Within LDA on r2SCAN+rVV10 geometries, Fe in place of Ti paired with a vacancy of O at the head-to-tail 90° domain wall on (101) in tetragonal PbTiO3 (charge +1, defect at (0.5, 0.5, 0.5) and (0.5, 0.5, 0) of the non-polar parent's cell, one defect per 89 Å² of wall) (remark: not checked against measurements; the periodic cell distorts the wall's potential step; uncorrected for its images' field, which can attract the wall) is found to have an Eb to the domain wall (positive if attractive) of 0.193 eV and a magnitude of the defect energy difference between the two domains of 0.235 eV.

H⁺ attached to O at the 180° (110) DW in polar o-phase HfO2 (Pca2_1) (with the tetragonal pattern reversed and the polar layers in register, charge +1, defect at (0.25, 0.75, 0.25) of the non-polar parent's cell, 3-fold O site, one defect per 73 Å² of wall) was studied in HSE06 on r2SCAN+rVV10 geometries (remark: not checked against measurements; uncorrected for its images' field, which can attract the wall), where its Eb to the domain wall (positive if attractive) equals 0.163 eV and its magnitude of the defect energy difference between the two domains equals 0.001 eV.

substitutional Ta_Hf defect at the (010) 180° domain wall of Pca2_1 HfO2 (tetragonal order parameter of opposite sign on the two sides, polar layers in registry, local Pbca stacking, charge q = +1, defect at (0, 0, 0) referred to the nonpolar parent cell, 53 Å² of wall per defect) was studied in r2SCAN on r2SCAN+rVV10 geometries (remark: not checked against measurements; uncorrected for its images' field, which can attract the wall), where its Eb to the domain wall (positive if attractive) equals -0.006 eV and its magnitude of the defect energy difference between the two domains equals 0.000 eV.

Within PBEsol on r2SCAN+rVV10 geometries, Ce in place of Hf at the 180° domain wall on (010) in polar orthorhombic (Pca21) Hf0.5Zr0.5O2 (with the tetragonal pattern reversed and the polar layers in register, which is locally Pbca, cations ordered in planes that alternate along c, charge 0, defect at (0, 0, 0) of the non-polar parent's cell, one defect per 53 Å² of wall) (remark: not checked against measurements) is found to have an Eb to the domain wall (positive if attractive) of 0.014 eV and a magnitude of the defect energy difference between the two domains of 0.000 eV.

a vacancy of O at the 180° domain wall on (110) in polar orthorhombic (Pca21) HfO2 (with the tetragonal pattern reversed and the polar layers in register, charge +2, defect at (0.25, 0.75, 0.25) of the non-polar parent's cell, 3-fold O site, one defect per 73 Å² of wall) was studied in LDA on r2SCAN+rVV10 geometries (remark: not checked against measurements; uncorrected for its images' field, which can attract the wall), where its Eb to the domain wall (positive if attractive) equals 0.855 eV and its magnitude of the defect energy difference between the two domains equals 0.000 eV.

Mg substituting for Al at the 180° domain wall on (21-30) in wurtzite AlN (IDB* with kinks every 2½ cells, wall stepping by motion of these kinks, +4% biaxial strain perpendicular to the polar axis, charge state -1, one defect per 83 Å² of wall area) was studied in PBEsol on r2SCAN+rVV10 geometries (remark: not checked against measurements; uncorrected for its images' field, which can attract the wall), where its Eb to the domain wall (positive if attractive) equals 0.125 eV and its magnitude of the defect energy difference between the two domains equals 0.000 eV.

Within PBEsol on r2SCAN+rVV10 geometries, tetragonal PbTiO3 with an oxygen vacancy at a 180° domain wall on the (100) plane (a and b fixed to the SrTiO3 lattice, q = +2, defect site (0.5, 0.5, 0) in the paraelectric reference cell, 65 Å² of wall per defect) (remark: not checked against measurements; the defect partly reverses its neighbours; uncorrected for its images' field, which can attract the wall) is found to have an Eb to the domain wall (positive if attractive) of 0.222 eV and a magnitude of the defect energy difference between the two domains of 0.002 eV.

Al substituting for Zn at the 180° domain wall on (11-20) in wurtzite ZnO (armchair IDB, charge state q = +1, defect coverage of 1 per 116 Å² of domain wall) was studied in PBEsol on r2SCAN+rVV10 geometries (remark: not checked against measurements; uncorrected for its images' field, which can attract the wall), where its Eb to the domain wall (positive if attractive) equals 0.049 eV and its magnitude of the defect energy difference between the two domains equals 0.000 eV.